HISS gives the (100) surface of Cd2HgTe3 (space group Pmn2_1, orthorhombic) (4.6 Å thin film) an ionisation energy of 5.95 eV.
r2SCAN predicts that an aluminum-on-silicon substitution (Al(Si)) (site 2 of 4) in TiNi3Si8 (space group C2/m, monoclinic) (1/24 substitution) has a substitution energy of -0.81 eV.
HSE06 predicts that a magnesium-on-aluminum substitution (Mg(Al)) (site 3 of 3) in Ga5Al3N6P2 (space group Cm, monoclinic) (1/6 substitution) has a mean density of states in a window of roughly ±0.4 eV centred on E_F of 0.048 states/eV per atom.
vdW-DF3-opt1 gives TiTa (space group P4/nmm, tetragonal) a calculated energy band gap of 0.00 eV.
HSE06 predicts that AgCu2 (space group I4/mmm, tetragonal) has a mean density of states in a window of roughly ±0.2 eV centred on E_F of 0.242 states/eV per atom and a mean Fermi speed of 12.19 10⁵ m/s.
HSE06 predicts that the (010) surface of SrZnSn2 (space group P2_1/m, monoclinic) (9.0 Å thin film) has a calculated energy band gap of 0.00 eV.
HSE06 predicts that TaCrGe (space group P-62m, hexagonal) has a calculated energy band gap of 0.00 eV.
PBEsol gives plutonium oxyfluoride (PuOF) (space group P4/nmm, tetragonal) a bulk modulus K of 131 GPa.
HSE06 predicts that MoPd7 (space group I4/mmm, tetragonal) has a mean density of states in a window of roughly ±0.2 eV centred on E_F of 0.639 states/eV per atom.
HSE06 gives a magnesium-on-zinc substitution (Mg(Zn)) (12-fold site) in YPd4Zn8 (space group C2/m, monoclinic) (1/16 substitution) a mean density of states in a window of roughly ±0.4 eV centred on E_F of 0.369 states/eV per atom.
HISS gives a two-dimensional (2D) nanosheet of antimony(III) telluride (Sb2Te3) an E_vac − E_CBM of 4.25 eV.
r2SCAN+SOC gives neutral copper at an interstitial site (Cu(i)) in La5YSb6 (space group C2/m, monoclinic) (36-atom supercell, referenced to the pure elements) (remark: doubtful: it includes the strain energy of another functional's geometry) a formation enthalpy of 0.21 eV.
PBEsol predicts that CaZnPH (space group P6_3mc, hexagonal) has an E_f of -0.74 eV atom⁻¹.
vdW-DF-cx gives Cr3Si-type trimolybdenum silicide a mean density of states in a window of roughly ±0.4 eV centred on E_F of 0.490 states/eV per atom.
HSE06 gives a slab cut parallel to the (001) plane of Ge3Te4 (~12 Å thick) a calculated energy band gap of 0.00 eV.
PBEsol gives FrRbCu2Te2 (space group Cm, monoclinic) a directionally averaged hole effective mass (harmonic mean) of 0.401 m₀, a Voigt–Reuss–Hill shear modulus of 8.95 GPa, a Young's modulus E in the Hill approximation of 23.56 GPa, a Poisson's ratio from the Hill-averaged bulk and shear moduli of 0.316 and a longitudinal wave speed c_L in a polycrystal of 2.406 km s⁻¹.